Calculated properties

## trigonal ordered In0.625Ga0.375S [P3m1]
rev-vdW-DF2 results
electron effective mass m*: 0.15 mₑ

## chalcopyrite silver gallium disulfide, +1.6% (100) biaxial strain
GLLB-SC results
electron effective mass m*: 0.18 mₑ

## trigonal Zn5MgSe2Te4 [P3m1]
r2SCAN results
electron effective mass m*: 0.15 mₑ

## tetragonal TiCdTl2S4 [I-42m]
r2SCAN results
electron effective mass m*: 0.34 mₑ

## CTe2 [Pbcn], at 1.5 GPa
LDA results
electron effective mass m*: 0.47 mₑ

## orthorhombic stannous selenide [Pnma], shear strain of +3.38% between the [010] and [001] directions
r2SCAN+rVV10 results
electron effective mass m*: 0.22 mₑ

## rhombohedral ordered Ga2.5Al0.5N2P [R3]
PBEsol results
electron effective mass m*: 0.14 mₑ

## rhombohedral CuCsF6 [R-3], +1.5% (10-10) biaxial strain
r2SCAN results
remark: doubtful
electron effective mass m*: 3.74 mₑ

## chalcopyrite CdSiAs2 [I-42d], -2.25% biaxial strain in the (100) plane
r2SCAN results
electron effective mass m*: 0.09 mₑ

## Al5Ga2P6As [R3m], at 1 GPa
PBEsol results
electron effective mass m*: 0.33 mₑ

## trigonal Ga2In4Se5S [P3m1], external pressure of 4 GPa
MS-B86bl results
electron effective mass m*: 0.12 mₑ

## trigonal ordered ZrSnS2.5Se1.5 [P3m1]
TM results
electron effective mass m*: 0.59 mₑ